1. Y2Sc4InN7 (No. 44), neutral missing N atom (VN) (site 4 of 7), 28-atom cell: PBEsol calculated widest gap near the Fermi level 0.582 eV, calculated gap between filled and empty levels 0.000 eV
2. SrAgZnSi2 (No. 119): r2SCAN formation energy -0.3 eV per atom
3. Hf4Co7Ge6 (No. 229), W-for-Co substitution (WCo) (6-fold site), 1 in 14: PBEsol density of states within about 0.4 eV of the Fermi level 0.485 states/eV per atom
4. Ag5Pd3Al (No. 44): r2SCAN mean distance from Ag to its 12 nearest neighbours 2.847 Å